Simulation summary

With PBE, we obtain for TiHfCN (P4/mmm, no. 123) (ε_biax = +1.5% in the (001) plane) a volume of 11.3 Å³ per atom.